First-principles data

Ni$_{2}$AgCu$_{5}$ (Pmm2) (uniaxial [100] strain of -2%) was studied in HISS, where its N(E) within ~0.2 eV of E$_{F}$ equals 0.273 states/eV per atom, its E$_{strain}$ equals 2.178 meV/atom and its uniaxial tensile stress (negative in compression) equals -2.493 GPa.